* Mg4YSc3Ir2 (Amm2): r2SCAN volume 21.6 Å³/atom